Calculated properties

crystal & symmetry & theory & remark & result \\
\hline
Sc2CrAl3 & P63/mmc & DFT (r2SCAN) & - & elastic stiffness constant C11 195 GPa; elastic stiffness constant C12 40.1 GPa; elastic stiffness constant C13 41.8 GPa; elastic stiffness constant C33 207 GPa; elastic stiffness constant C44 81.8 GPa \\
Sm2BiO2 & I4/mmm & DFT (r2SCAN) & metallic, and in good metals electrons carry most of the heat & B/G 2.08; speed of sound (longitudinal) 3.77 km/s; transverse sound velocity 2.04 km/s; mean sound speed 2.28 km/s; T_D 244 K; minimum lattice thermal conductivity 0.57 W/m·K \\
Y2BC2 & I4/mmm & DFT (r2SCAN) & - & shear modulus 41.9 GPa; elastic modulus (E) 113 GPa; negative ratio of transverse to axial strain 0.35; ρ 4.88 g cm⁻³; B 121 GPa; elastic anisotropy (universal index) 25 \\
TiNb6Rh2 & C2/m & DFT (r2SCAN) & - & reflectivity for light of wavelength 450 nm 58 %; reflectivity for light of wavelength 550 nm 66 %; reflectivity for light of wavelength 633 nm 69 %; reflectivity for light of wavelength 650 nm 70 % \\